DFT results

formula  case  functional  remark  quadrupole interaction constant C_Q of the ⁷¹Ga nucleus [MHz]  quadrupolar asymmetry
a-InGaZnO4 (cooling rate 270 K/ps)  Ga atom (bonded to 5 O; 3.81 Å from the defect) at interstitial H (charge -1; as H on metal; nearest metals Ga at 1.6 Å, Ga at 2.2 Å, In at 2.2 Å, Ga at 2.8 Å and Zn at 3.0 Å)  DFT (r2SCAN)  such values missed their lab check; a learned potential made the glass; usually not the lowest form at this charge  -18.0  0.44